When a CuInP2S6-type monolayer of CuAlP2Se6 (relaxed from a polar start, dipole pointing up) is calculated with DFT (LDA) (remark: not checked against measurements; another form is lower than the polar one), the lattice constant is 6.194 Å, the thickness between its outer atomic planes is 3.34 Å, the out-of-plane 2D polarization (positive upward) is 3.99 pC/m and the electrostatic potential step (vacuum above minus below) is 0.451 V.
When α-In2Se3-prototype In2S3 bilayer (top layer fourfold side up, bottom layer fourfold side down) sliding from AbBcA BaCcB to AbBcA CbAaC (εxx = εyy = +4%, atomic planes listed from the bottom, A/B/C for anions and a/b/c for cations) is calculated with DFT (LDA) (remark: not checked against measurements), the lattice constant (fixed at the lone layer's with this strain) is 3.977 Å, the change in the electrostatic potential step (vacuum above minus below) is 9.3 mV, the switchable 2D polarization (half the magnitude of the change in the vertical dipole per area) is 0.041 pC/m, the peak interlayer shear stress is 527 MPa, the 2D elastic constant C11 of one layer is 64.5 N/m and the 2D elastic constant C12 of one layer is 23.3 N/m.
When a bilayer of GaSe-type GaInS2 (S-Ga-In-S from the bottom) sliding from AbbA BaaB to AbbA CbbC stacking (sites lettered from the bottom, anions in capitals) is calculated with optB86b-vdW (remark: not checked against measurements), the lattice constant (fixed at the lone layer's) is 3.724 Å, the change in the electrostatic potential step (vacuum above minus below) is -3.5 mV, the switchable 2D polarization (half the magnitude of the change in the vertical dipole per area) is 0.016 pC/m and the peak interlayer shear stress (out of AbbA CbbC stacking) is 320 MPa.
When an antiparallel bilayer of Bi2Te3 sliding from AbCaB CbAcB to AbCaB AcBaC stacking (sites lettered from the bottom, anions in capitals) is calculated with DFT (LDA) (remark: not checked against measurements), the lattice constant (fixed at the lone layer's) is 4.310 Å, the change in the electrostatic potential step (vacuum above minus below) is -141.0 mV, the switchable 2D polarization (half the magnitude of the change in the vertical dipole per area) is 0.624 pC/m, the sliding barrier is 43.90 meV per unit cell, the sliding barrier per area is 2.729 meV/Å² and the peak interlayer shear stress is 568 MPa.
When a bilayer of SnSSe (Se-Sn-S from the bottom) on GaSe sliding from AbbA BcA to AbbA CaB stacking (sites lettered from the bottom, anions in capitals, strained to a common lattice) is calculated with optB86b-vdW (remark: not checked against measurements), the lattice constant is 3.762 Å, the change in the electrostatic potential step (vacuum above minus below) is 64.3 mV and the switchable 2D polarization (half the magnitude of the change in the vertical dipole per area) is 0.285 pC/m.
We ran optB86b-vdW on a PtSe2-supported PtSSe layer (S-Pt-Se bottom to top) under the AbC AcB → AbC BaC sliding transition (stacking sequence read from the bottom up, capital letters denote anions, lattice-matched by strain) (remark: not checked against measurements) and found that its lattice constant is 3.666 Å, its change in the electrostatic potential step (vacuum above minus below) is -180.1 mV and its switchable 2D polarization (half the magnitude of the change in the vertical dipole per area) is 0.797 pC/m.
We ran DFT (LDA) on a bilayer of ZrSSe (S-Zr-Se from the bottom) sliding from AbC AcB to AbC BaC stacking (sites lettered from the bottom, anions in capitals) (remark: not checked against measurements) and found that its lattice constant (fixed at the lone layer's) is 3.657 Å, its change in the electrostatic potential step (vacuum above minus below) is -160.2 mV, its switchable 2D polarization (half the magnitude of the change in the vertical dipole per area) is 0.709 pC/m, its sliding barrier (out of AbC BaC stacking) is 13.97 meV per unit cell, its sliding barrier per area (out of AbC BaC stacking) is 1.206 meV/Å² and its sliding barrier (out of AbC AcB stacking) is 8.73 meV per unit cell.
We ran optB86b-vdW on a parallel bilayer of GaSe-type AlSe on GaSe sliding from AbbA BccB to AbbA CaaC stacking (stacking sequence read from the bottom up, capital letters denote anions, lattice-matched by strain) (remark: not checked against measurements) and found that its lattice constant is 3.761 Å, its change in the electrostatic potential step (vacuum above minus below) is 25.1 mV and its switchable 2D polarization (half the magnitude of the change in the vertical dipole per area) is 0.111 pC/m.
We ran optB86b-vdW on a parallel bilayer of GaS sliding from AbbA BccB to AbbA CaaC stacking (under a vertical pressure of 4 GPa, sites lettered from the bottom, anions in capitals) (remark: not checked against measurements) and found that its lattice constant (fixed at the lone layer's) is 3.592 Å, its change in the electrostatic potential step (vacuum above minus below) is 73.3 mV, its switchable 2D polarization (half the magnitude of the change in the vertical dipole per area) is 0.325 pC/m, its peak interlayer shear stress is 934 MPa, its 2D elastic constant C11 of one layer is 86.4 N/m and its 2D elastic constant C12 of one layer is 20.1 N/m.
We ran DFT (LDA) on a 5-layer stack of InSe in AbbA CaaC AbbA BccB CaaC stacking (stacking listed bottom to top, anions in uppercase) (remark: not checked against measurements) and found that its lattice constant (fixed at the lone layer's) is 3.951 Å, its electrostatic potential step (vacuum above minus below) is -19.1 mV and its out-of-plane 2D polarization (positive upward) is -0.169 pC/m.
When Al2SeTe2 monolayer, α-In2Se3 structure, tellurium-aluminum-selenium-aluminum-tellurium from the bottom (polar start, lower cation fourfold and upper cation sixfold coordinated, relaxed) is calculated with DFT (LDA) (remark: not checked against measurements), the lattice constant is 3.965 Å, the thickness between its outer atomic planes is 6.48 Å, the height of the middle anion above the metals' mean is 0.417 Å, the out-of-plane 2D polarization (positive upward) is -12.81 pC/m and the electrostatic potential step (vacuum above minus below) is -1.447 V.
When a bilayer of MoSiGeN4 (N-Si-N-Mo-N-Ge-N from the bottom) sliding from AbBcBbA BaAcAaB to AbBcBbA CbBaBbC stacking (sites lettered from the bottom, anions in capitals) is calculated with rev-vdW-DF2 (remark: not checked against measurements), the lattice constant (fixed at the lone layer's) is 2.955 Å, the change in the electrostatic potential step (vacuum above minus below) is 93.6 mV, the switchable 2D polarization (half the magnitude of the change in the vertical dipole per area) is 0.415 pC/m and the peak interlayer shear stress (out of AbBcBbA BaAcAaB stacking) is 1088 MPa.
When an antiparallel bilayer of GaSe-type AlS on GaS sliding from AbbA BaaB to AbbA CbbC stacking (stacking sequence read from the bottom up, capital letters denote anions, lattice-matched by strain) is calculated with DFT (LDA) (remark: not checked against measurements), the lattice constant is 3.523 Å, the change in the electrostatic potential step (vacuum above minus below) is 33.0 mV, the switchable 2D polarization (half the magnitude of the change in the vertical dipole per area) is 0.146 pC/m, the sliding barrier (out of AbbA BaaB stacking) is 13.77 meV per unit cell, the sliding barrier per area (out of AbbA BaaB stacking) is 1.281 meV/Å² and the sliding barrier (out of AbbA CbbC stacking) is 9.23 meV per unit cell.
When an antiparallel bilayer of H-WTe2 sliding from AbA BaB to AbA CbC stacking (stacking listed bottom to top, anions in uppercase) is calculated with DFT (LDA) (remark: not checked against measurements), the lattice constant (fixed at the lone layer's) is 3.475 Å, the sliding barrier (out of AbA BaB stacking) is 66.64 meV per unit cell, the sliding barrier per area (out of AbA BaB stacking) is 6.374 meV/Å², the sliding barrier (out of AbA CbC stacking) is 0.94 meV per unit cell and the peak interlayer shear stress (out of AbA BaB stacking) is 1131 MPa.
We ran DFT (r2SCAN) on AgLaP2Se6 monolayer, CuInP2S6 structure type (relaxed from a polar start, dipole pointing down) (remark: not checked against measurements) and found that its lattice constant is 6.744 Å, its thickness between its outer atomic planes is 3.53 Å, its out-of-plane 2D polarization (positive upward) is -1.48 pC/m and its electrostatic potential step (vacuum above minus below) is -0.167 V.
When an antiparallel bilayer of GaSe-type AlSe on PtSe2 sliding from AbC AccA to AbC BaaB stacking (stacking sequence read from the bottom up, capital letters denote anions, lattice-matched by strain) is calculated with r2SCAN+rVV10 (remark: not checked against measurements), the lattice constant is 3.714 Å, the biaxial strain of the PtSe2 layer is 0.73 %, the biaxial strain of the GaSe-type AlSe layer is -0.73 %, the change in the electrostatic potential step (vacuum above minus below) is -72.3 mV, the switchable 2D polarization (half the magnitude of the change in the vertical dipole per area) is 0.320 pC/m and the interlayer binding energy (in AbC BaaB stacking) is 16.29 meV/Å².
We ran rev-vdW-DF2 on AbbA BccB → AbbA CaaC sliding of GaSe-type In2SeTe (Te-In-In-Se from the bottom) on GaSe-type In2SeTe (Se-In-In-Te from the bottom) (stacking listed bottom to top, anions in uppercase) (remark: not checked against measurements) and found that its lattice constant (fixed at the lone layer's) is 4.183 Å, its change in the electrostatic potential step (vacuum above minus below) is 75.5 mV, its switchable 2D polarization (half the magnitude of the change in the vertical dipole per area) is 0.334 pC/m, its 2D elastic constant C11 of one layer is 46.5 N/m and its 2D elastic constant C12 of one layer is 11.9 N/m.
When an antiparallel bilayer of CdI2-structured ZnBr2 translating from AbC AcB to AbC BaC stacking (stacking listed bottom to top, anions in uppercase) is calculated with rev-vdW-DF2 (remark: not checked against measurements), the lattice constant (fixed at the lone layer's) is 3.744 Å, the change in the electrostatic potential step (vacuum above minus below) is -12.7 mV, the switchable 2D polarization (half the magnitude of the change in the vertical dipole per area) is 0.056 pC/m, the 2D elastic constant C11 of one layer is 39.6 N/m and the 2D elastic constant C12 of one layer is 15.3 N/m.
We ran DFT (LDA) on a bilayer of GaSe-type Ga2SeTe (Te-Ga-Ga-Se from the bottom) on GaSe-type Ga2SeTe (Se-Ga-Ga-Te from the bottom) sliding from AbbA BaaB to AbbA CbbC stacking (stacking listed bottom to top, anions in uppercase) (remark: not checked against measurements) and found that its lattice constant (fixed at the lone layer's) is 3.865 Å, its sliding barrier (out of AbbA BaaB stacking) is 26.19 meV per unit cell, its sliding barrier per area (out of AbbA BaaB stacking) is 2.024 meV/Å², its sliding barrier (out of AbbA CbbC stacking) is 11.83 meV per unit cell and its peak interlayer shear stress (out of AbbA BaaB stacking) is 401 MPa.
We ran r2SCAN+rVV10 on a ZrSe2-supported SnSSe layer (S-Sn-Se bottom to top) under the AbC AcB → AbC BaC sliding transition (stacking sequence read from the bottom up, capital letters denote anions, lattice-matched by strain) (remark: not checked against measurements) and found that its lattice constant is 3.763 Å, its biaxial strain of the ZrSe2 layer is -0.76 %, its biaxial strain of the SnSSe (S-Sn-Se from the bottom) layer is 0.70 %, its magnitude of the electrostatic potential step across a lone SnSSe layer on this lattice is 0.301 V, its change in the electrostatic potential step (vacuum above minus below) is -112.2 mV and its switchable 2D polarization (half the magnitude of the change in the vertical dipole per area) is 0.497 pC/m.
We ran r2SCAN+rVV10 on a bilayer of HfSSe (Se-Hf-S from the bottom) on HfSSe (S-Hf-Se from the bottom) sliding from AbC AcB to AbC BaC stacking (stacking listed bottom to top, anions in uppercase) (remark: not checked against measurements) and found that its lattice constant (fixed at the lone layer's) is 3.687 Å, its magnitude of the electrostatic potential step across a lone HfSSe layer on this lattice is 0.055 V, its change in the electrostatic potential step (vacuum above minus below) is -130.9 mV, its switchable 2D polarization (half the magnitude of the change in the vertical dipole per area) is 0.580 pC/m, its interlayer binding energy is 16.64 meV/Å² and its sliding barrier is 12.86 meV per unit cell.
When AgAlP2S6 monolayer, CuInP2S6 structure type (relaxed from a polar start, dipole up) is calculated with DFT (r2SCAN) (remark: not checked against measurements; it has no polar well), the lattice constant is 6.041 Å, the thickness between its outer atomic planes is 3.24 Å and the electrostatic potential step (vacuum above minus below) is 0.001 V.
We ran rev-vdW-DF2 on an antiparallel bilayer of GaSe-type AlS sliding from AbbA BaaB to AbbA CbbC stacking (stacking listed bottom to top, anions in uppercase) (remark: not checked against measurements) and found that its lattice constant (fixed at the lone layer's) is 3.566 Å and its peak interlayer shear stress (out of AbbA BaaB stacking) is 267 MPa.
When a bilayer of BiTeCl (Cl-Bi-Te from the bottom) on BiTeCl (Te-Bi-Cl from the bottom) sliding from AbC AcB to AbC BaC stacking (sites lettered from the bottom, anions in capitals) is calculated with optB86b-vdW (remark: not checked against measurements), the lattice constant (fixed at the lone layer's) is 4.236 Å, the change in the electrostatic potential step (vacuum above minus below) is 88.3 mV, the switchable 2D polarization (half the magnitude of the change in the vertical dipole per area) is 0.391 pC/m, the 2D elastic constant C11 of one layer is 30.7 N/m and the 2D elastic constant C12 of one layer is 7.8 N/m.
We ran rev-vdW-DF2 on a bilayer of boron phosphide on WSSe (S-W-Se from the bottom) sliding from AbA Ba to AbA Cb stacking (sites lettered from the bottom, anions in capitals, strained to a common lattice) (remark: not checked against measurements) and found that its lattice constant is 3.221 Å, its change in the electrostatic potential step (vacuum above minus below) is 87.1 mV and its switchable 2D polarization (half the magnitude of the change in the vertical dipole per area) is 0.386 pC/m.
We ran optB86b-vdW on an antiparallel bilayer of CdI2-structured CaCl2 translating from AbC AcB to AbC BaC stacking (stacking listed bottom to top, anions in uppercase) (remark: not checked against measurements) and found that its lattice constant (fixed at the lone layer's) is 4.066 Å, its change in the electrostatic potential step (vacuum above minus below) is 137.3 mV, its switchable 2D polarization (half the magnitude of the change in the vertical dipole per area) is 0.608 pC/m, its peak interlayer shear stress is 257 MPa, its 2D elastic constant C11 of one layer is 26.5 N/m and its 2D elastic constant C12 of one layer is 4.9 N/m.